Simulation summary

At the r²SCAN+U level, monoclinic BiFe₂GaO₆ in No. 15 shows an electrons per atom (filled shells, Bi 6s) of 1.8, a band centre from the valence band top (filled shells, Bi 6s) of -8.62 eV, an electrons per atom (filled shells, Bi 6p) of 1.2, a band centre from the valence band top (filled shells, Bi 6p) of -3.85 eV, an electrons per atom (filled shells, Fe 3d) of 5.7 and a band centre from the valence band top (filled shells, Fe 3d) of -5.35 eV. At the r2SCAN level, ScRuPdIn in F-43m shows an electrons per atom (filled shells, Sc 3d) of 1.7, a band centre from the Fermi level (filled shells, Sc 3d) of -2.49 eV, an electrons per atom (filled shells, Ru 4d) of 7.6, a band centre from the Fermi level (filled shells, Ru 4d) of -1.87 eV, an electrons per atom (filled shells, Pd 4d) of 9.2 and a band centre from the Fermi level (filled shells, Pd 4d) of -3.82 eV. According to r²SCAN+rVV10, triclinic C₁₅H₁₃ClN₂O₃ in No. 2 has an electrons per atom (filled shells, N 2p) of 3.3, a band centre from the valence band top (filled shells, N 2p) of -5.52 eV, an electrons per atom (filled shells, Cl 3p) of 5.0 and a band centre from the valence band top (filled shells, Cl 3p) of -3.73 eV. According to r2SCAN, tetragonal Pd₈Sn₂As in No. 123 has an electrons per atom (filled shells, Pd 4d) of 9.3, a band centre from the Fermi level (filled shells, Pd 4d) of -3.27 eV, an electrons per atom (filled shells, Sn 5s) of 1.4, a band centre from the Fermi level (filled shells, Sn 5s) of -7.99 eV, an electrons per atom (filled shells, Sn 5p) of 2.5 and a band centre from the Fermi level (filled shells, Sn 5p) of -4.46 eV. At the r²SCAN+U+rVV10 level, CoO2 in Cm shows an electrons per atom (filled shells, Co 3d) of 6.9, a band centre from the valence band top (filled shells, Co 3d) of -3.58 eV, an electrons per atom (filled shells, O 2p) of 4.8 and a band centre from the valence band top (filled shells, O 2p) of -3.05 eV. According to r2SCAN, Ca3Au7Sn2Ge2 in Imm2 has an electrons per atom (filled shells, Ge 4s) of 1.6, a band centre from the Fermi level (filled shells, Ge 4s) of -9.02 eV, an electrons per atom (filled shells, Ge 4p) of 3.4 and a band centre from the Fermi level (filled shells, Ge 4p) of -3.54 eV. At the r²SCAN+rVV10 level, monoclinic tantalum triselenide in No. 11 shows an electrons per atom (filled shells, Ta 5d) of 3.8, an electrons per atom (filled shells, Se 4p) of 4.3 and a band centre from the Fermi level (filled shells, Se 4p) of -3.41 eV. According to r²SCAN+rVV10, rhombohedral RbK₂AsCl₆ in No. 146 has an electrons per atom (filled shells, Rb 4p) of 6.0, a band centre from the valence band top (filled shells, Rb 4p) of -9.17 eV, an electrons per atom (filled shells, K 3p) of 6.0, a band centre from the valence band top (filled shells, K 3p) of -11.96 eV, an electrons per atom (filled shells, As 4s) of 2.0 and a band centre from the valence band top (filled shells, As 4s) of -8.84 eV. At the r²SCAN+rVV10 level, Pt2Bi3 in R-3c shows an electrons per atom (filled shells, Pt 5d) of 9.0, a band centre from the Fermi level (filled shells, Pt 5d) of -3.51 eV, an electrons per atom (filled shells, Bi 6s) of 1.9, a band centre from the Fermi level (filled shells, Bi 6s) of -11.12 eV, an electrons per atom (filled shells, Bi 6p) of 3.1 and a band centre from the Fermi level (filled shells, Bi 6p) of -3.33 eV. At the r2SCAN level, tetragonal Ba₂Au₄ZnSn₃ in No. 115 shows an electrons per atom (filled shells, Ba 5p) of 6.0, a band centre from the Fermi level (filled shells, Ba 5p) of -13.71 eV, an electrons per atom (filled shells, Au 5d) of 9.7, a band centre from the Fermi level (filled shells, Au 5d) of -4.83 eV, an electrons per atom (filled shells, Zn 3d) of 10 and a band centre from the Fermi level (filled shells, Zn 3d) of -7.56 eV. At the r2SCAN level, tetragonal Y₁₁Al₂Ge₈ in No. 139 shows an electrons per atom (filled shells, Y 4d) of 2.0, a band centre from the Fermi level (filled shells, Y 4d) of -2.20 eV, an electrons per atom (filled shells, Al 3p) of 2.2, a band centre from the Fermi level (filled shells, Al 3p) of -2.45 eV, an electrons per atom (filled shells, Ge 4s) of 1.4 and a band centre from the Fermi level (filled shells, Ge 4s) of -8.41 eV. According to r2SCAN, monoclinic Pd₄Te₃Se₂ in No. 12 has an electrons per atom (filled shells, Pd 4d) of 9.1, a band centre from the Fermi level (filled shells, Pd 4d) of -3.14 eV, an electrons per atom (filled shells, Te 5s) of 1.8, a band centre from the Fermi level (filled shells, Te 5s) of -11.70 eV, an electrons per atom (filled shells, Te 5p) of 4.0 and a band centre from the Fermi level (filled shells, Te 5p) of -3.55 eV. At the r2SCAN level, tetragonal KNaPrTaO₅ in No. 129 shows an electrons per atom (filled shells, K 3p) of 6.0, a band centre from the valence band top (filled shells, K 3p) of -12.67 eV, an electrons per atom (filled shells, Pr 5d) of 1.2, a band centre from the valence band top (filled shells, Pr 5d) of -2.57 eV, an electrons per atom (filled shells, Ta 5d) of 2.5 and a band centre from the valence band top (filled shells, Ta 5d) of -3.27 eV. According to r2SCAN, Ba2PdScO6 in Fm-3m has an electrons per atom (filled shells, O 2p) of 5.0 and a band centre from the Fermi level (filled shells, O 2p) of -1.94 eV. According to r2SCAN, tetragonal HfTiNbPt in No. 99 has an electrons per atom (filled shells, Pt 5d) of 8.9 and a band centre from the Fermi level (filled shells, Pt 5d) of -4.09 eV. At the r2SCAN level, tetragonal BaAu₂ZnIn in No. 119 shows an electrons per atom (filled shells, Ba 5p) of 6.0, a band centre from the Fermi level (filled shells, Ba 5p) of -13.80 eV, an electrons per atom (filled shells, Au 5d) of 9.7, a band centre from the Fermi level (filled shells, Au 5d) of -4.76 eV, an electrons per atom (filled shells, Zn 3d) of 10 and a band centre from the Fermi level (filled shells, Zn 3d) of -7.50 eV.